First-principles data

Task: estimate the RPBE result for cubic GaAs (F-43m) ([110] tensile deformation with full transverse and shear relaxation) (remark: the same calculation in r2SCAN missed its lab check).
Answer: ideal tensile strength (first peak of the true stress) 10.9 GPa

Q: What does RPBE give for hexagonal AlN (P63mc) (WZ structure, constant hydrostatic P = 8 GPa, tension ∥ [0001], other σij relaxed, σ and ε referenced to the hydrostatic state at P) (remark: not checked against measurements)?
A: The ideal tensile strength (first peak of the true stress) is 45.5 GPa and the engineering tensile strain at the peak stress is 17.5 %.

Task: estimate the GGA-PBEsol result for cubic Ir (Fm-3m) (constant hydrostatic P = −2 GPa, tension ∥ [111], other σij relaxed, σ and ε referenced to the state under P alone) (remark: not checked against measurements; in r2SCAN an instability sets in before the peak).
Answer: ideal tensile strength (first peak of the true stress) 50.4 GPa and engineering tensile strain at the peak stress 17.5 %

Q: What does GGA-PBEsol give for the Σ3 (111)[1-10] symmetric tilt grain boundary in bcc W (T = 0 K, tension ⊥ GB, fixed transverse cell, 30-site bicrystal, min. width 4.5 Å, GB–GB distance 14 Å, E_cut = 520 eV) (remark: not checked against measurements; usually a few % past an instability)?
A: The ideal tensile strength (the highest normal stress) is 47.1 GPa.

Q: What does HSE06 on r2SCAN geometries give for a periodically ordered alloy containing 1 Sc_Ga per 4 Ga lattice sites in GaN (P63mc) (wurtzite phase, neutral Ga3ScN4 cell with P3m1 symmetry, Sc ordered in complete (0001) layers, under uniaxial tensile stress along [0001]) (remark: not checked against measurements; earlier instabilities weren't tested)?
A: The ideal tensile strength (estimated at r2SCAN's peak strain) is 30.9 GPa.